RPBE on rescaled r2SCAN geometries predicts that interstitial H in OsAl (Pm-3m) (most stable site, H next to 2 Os and 2 Al, H taken from H2 gas) (remark: not checked against measurements) has a solution energy without ZPE correction of 0.72 eV and an energy of solution corrected for zero-point vibrations using r2SCAN frequencies of 0.83 eV.

r2SCAN meta-GGA predicts that the point defect B_{i} in nickel monosilicide (#62) (B incorporated from B2H6 with loss of H2, at its preferred site coordinated to 4 Si and 6 Ni) (remark: not checked against measurements) has a solution energy without ZPE correction of 2.27 eV and a solution energy E_sol including zero-point energy of 1.91 eV.

r2SCAN+rVV10 on rescaled r2SCAN geometries predicts that H trapped at a vacancy of V in V2AlC (P63/mmc) (H next to 3 V, one Al atom moved from its own site to a site of V, including the vacancy's formation, H taken from H2 gas, removed V referred to the pure element) (remark: not checked against measurements) has a solution energy without ZPE correction of 3.47 eV and an energy of solution corrected for zero-point vibrations using r2SCAN frequencies of 3.54 eV.

r2SCAN meta-GGA gives Zn on N's site in TiN (Fm-3m) (remark: not checked against measurements) an E_sol(Zn) vs. bulk Zn and N2 of 7.42 eV.

PBEsol on r2SCAN geometries predicts that interstitial Ru in a-C:H (36 at.% H) (charge state 0, ground-state site in each structural model, averaged over models) (remark: not checked against measurements; the glass is a bond-switching model; the glass settled further in some cells) has a formation energy with μ_Ru = E(bulk Ru) of 2.63 eV and a solution energy relative to a free Ru atom of -5.14 eV.

r2SCAN meta-GGA predicts that low-density amorphous SiO2 with a single Cu interstitial (q = +1, midgap Fermi level, mean over the most stable site in each supercell) (remark: not checked against measurements; the glass is a bond-switching model) has a formation energy with μ_Cu = E(bulk Cu) of 2.12 eV and a solution energy relative to a free Cu atom of -1.78 eV.

r2SCAN+rVV10 predicts that one HCl molecule in densified non-crystalline SiO2 (energetically preferred site in one glass model, centered 2.9 Å from the nearest atom of the unperturbed network, closest approach H–O at 2.03 Å) (remark: not checked against measurements; the glass is a bond-switching model; for the intact gas, which may also react with the glass) has a solution energy E_sol (gas-phase reference, negative = bound) of -0.44 eV and a ZPE term in the dissolution energy of 0.05 eV.

r2SCAN+rVV10 gives one He atom in amorphous Nb2O5 (at one cell's lowest site, centred 2.95 Å from the nearest atom of the undisturbed glass, closest contact He to O 2.95 Å) (remark: not checked against measurements; a learned potential made the glass) a solution energy E_sol (gas-phase reference, negative = bound) of -0.04 eV and a ZPE term in the dissolution energy of 0.02 eV.

PBEsol on r2SCAN geometries predicts that the point defect Ru_{Ti} in TiTaN2 (#141) (atomically ordered alloy) (remark: not checked against measurements) has a heat of solution of ruthenium (references: bulk Ru and bulk Ti) of 5.18 eV.

rev-vdW-DF2 on r2SCAN+rVV10 geometries gives one CO molecule in amorphous SiC:H with a hydrogen content of 42 at.% (simulation cell Si40C44H60) (energetically preferred site in one glass model, centered 2.28 Å from the nearest atom of the unperturbed network, closest approach C–H at 2.24 Å) (remark: not checked against measurements; the glass is a bond-switching model; for the intact gas, which may also react with the glass) a solution energy E_sol (gas-phase reference, negative = bound) of 0.03 eV.

r2SCAN+rVV10 gives one Ar atom in a-Al3O3N (energetically preferred site in one glass model, centered 2.08 Å from the nearest atom of the unperturbed network, closest approach Ar–Al at 2.39 Å) (remark: not checked against measurements; a learned potential made the glass) a solution energy E_sol (gas-phase reference, negative = bound) of 2.23 eV and a ZPE term in the dissolution energy of 0.04 eV.

optB86b-vdW on r2SCAN geometries predicts that the point defect Co_{Ti} in Ti2AlC (#194) (remark: not checked against measurements) has a heat of solution of cobalt (references: bulk Co and bulk Ti) of 2.17 eV.

PBEsol on rescaled RPBE geometries gives the point defect F_{i} in cobalt (#225) (ferromagnetic, most stable site, F taken from HF with release of H2) (remark: not checked against measurements) a solution energy without ZPE correction of 4.29 eV and a dissolution energy with RPBE zero-point correction of 4.26 eV.

r2SCAN+rVV10 on rescaled r2SCAN geometries gives B trapped at a vacancy of Sc in Al3Sc (Pm-3m) (B next to 4 Al and 1 Sc, including the vacancy's formation, B taken from B2H6 with release of H2, removed Sc referred to the pure element) (remark: not checked against measurements; a site further from the vacancy may bind it more) a solution energy without ZPE correction of 4.13 eV and an energy of solution corrected for zero-point vibrations using r2SCAN frequencies of 3.78 eV.

optB86b-vdW on r2SCAN geometries predicts that the point defect Zn_{Al} in titanium trialuminide (#139) (most stable of the symmetry-inequivalent sites, chemical-potential limits from the pure elements or the onset of spontaneous vacancies, other compounds neglected) (remark: not checked against measurements) has a defect formation energy of dissolved Zn, Ti-rich chemical potentials, bulk Zn reference of -0.04 eV and a defect formation energy of dissolved Zn, Al-rich chemical potentials, bulk Zn reference of 0.49 eV.

HSE06 on r2SCAN geometries predicts that an extra Mn atom in amorphous SiO2 (charge +1, Fermi level at mid-gap, mean over cells' lowest sites) (remark: not checked against measurements; a learned potential made the glass) has a solution energy relative to a free Mn atom of -1.10 eV.

PBEsol on rescaled r2SCAN geometries gives interstitial F in Ti2N (P42/mnm) (most stable site, F next to 6 Ti and 2 N, F taken from F2 gas) (remark: not checked against measurements) a solution energy without ZPE correction of -2.50 eV and an energy of solution corrected for zero-point vibrations using r2SCAN frequencies of -2.48 eV.

r2SCAN on r2SCAN+rVV10 geometries gives one Kr atom in hydrogenated amorphous silicon nitride (a-SiN:H, 20 at.% H, Si44N62H26 supercell) (energetically preferred site in one glass model, centered 3.13 Å from the nearest atom of the unperturbed network, closest approach Kr–H at 3.13 Å) (remark: not checked against measurements; the glass is a bond-switching model) a solution energy E_sol (gas-phase reference, negative = bound) of -0.12 eV.

r2SCAN meta-GGA gives the point defect O_{i} in ruthenium monosilicide (#221) (most stable position, O coordination: 2 Si, O source: O2(g)) (remark: not checked against measurements) a solution energy without ZPE correction of 1.67 eV and a solution energy E_sol including zero-point energy of 1.69 eV.

PBEsol on r2SCAN geometries predicts that an interstitial Cu impurity in hydrogenated silicon nitride dielectric (amorphous SiN:H, [H] = 20 at.%) (q = -1, midgap Fermi level, mean over the most stable site in each supercell) (remark: not checked against measurements; the glass is a bond-switching model; the guest binds to a flaw of the glass in some cells) has a formation energy with μ_Cu = E(bulk Cu) of 1.76 eV and a solution energy relative to a free Cu atom of -2.32 eV.

PBEsol on r2SCAN geometries predicts that the point defect Al_{Ta} in tantalum (#229) (remark: not checked against measurements) has a heat of solution of Al from bulk aluminum of -0.19 eV.

PBEsol on r2SCAN geometries gives Al on Ru's site in Ru (P63/mmc) (remark: not checked against measurements) a heat of solution of Al from bulk aluminum of -0.63 eV.

HSE06 on r2SCAN geometries gives an extra Ga atom in amorphous Si3N4 (charge 0, mean over cells' lowest sites) (remark: not checked against measurements; a learned potential made the glass; the guest binds to a flaw of the glass in some cells; charge or spin leaves the guest in some cells) a solution energy relative to a free Ga atom of -0.95 eV.

r2SCAN+rVV10 on r2SCAN geometries gives an Co atom dissolved interstitially in amorphous HfSiO4 (q = -1, midgap Fermi level, mean over the most stable site in each supercell) (remark: not checked against measurements; a learned potential made the glass) a formation energy with μ_Co = E(bulk Co) of 3.58 eV and a solution energy relative to a free Co atom of -1.32 eV.

rev-vdW-DF2 on r2SCAN+rVV10 geometries gives one Cl2 molecule in a-Si4O5N2 (energetically preferred site in one glass model, centered 3.03 Å from the nearest atom of the unperturbed network, closest approach Cl–O at 2.96 Å) (remark: not checked against measurements; a learned potential made the glass; for the intact gas, which may also react with the glass) a solution energy E_sol (gas-phase reference, negative = bound) of -0.44 eV.

r2SCAN meta-GGA predicts that N at a vacancy trap on the Ru sublattice of Ru2Al3 (#139) (N neighboring 5 Al, incl. Ru vacancy formation, μ_N from NH3 with H2 as product, μ_Ru from pure Ru) (remark: not checked against measurements) has a solution energy without ZPE correction of 2.93 eV and a solution energy E_sol including zero-point energy of 2.51 eV.

PBEsol on r2SCAN geometries predicts that Ni_i in CDO (SiCOH), CH3/Si = 2/3 (q = -1, midgap Fermi level, mean over the most stable site in each supercell) (remark: not checked against measurements; the glass is a bond-switching model; an electronic state is unsure) has a formation energy with μ_Ni = E(bulk Ni) of 5.34 eV and a solution energy relative to a free Ni atom of -0.12 eV.

RPBE on r2SCAN geometries gives the point defect Ni_{i} in cobalt disilicide (#225) (remark: not checked against measurements; it pushes an atom of Co off its site) a heat of solution of Ni from bulk nickel of -0.67 eV.

r2SCAN meta-GGA predicts that the point defect Au_{Ti} in titanium disilicide (#70) (remark: not checked against measurements) has a heat of solution of gold (references: bulk Au and bulk Ti) of 3.23 eV.

DD-PBE0 on r2SCAN geometries gives an Cu atom dissolved interstitially in amorphous GeSe (q = -1, midgap Fermi level, mean over the most stable site in each supercell) (remark: not checked against measurements; a learned potential made the glass) a solution energy relative to a free Cu atom of -3.30 eV.

r2SCAN on r2SCAN+rVV10 geometries gives one NO molecule in a-Si:H (10% H, H12Si108 cell) (energetically preferred site in one glass model, centered 2.22 Å from the nearest atom of the unperturbed network, closest approach N–H at 2.40 Å) (remark: not checked against measurements; a learned potential made the glass; the search can miss sites where the gas takes an electron or reacts; for the intact gas, which may also react with the glass) a solution energy E_sol (gas-phase reference, negative = bound) of 0.11 eV.

PBEsol on r2SCAN geometries gives an Nb atom dissolved interstitially in amorphous Ti37Al27C36 (initially placed in the largest voids and relaxed, averaged over sites) (remark: not checked against measurements; a learned potential made the glass) a formation energy with μ_Nb = E(bulk Nb) of -0.14 eV.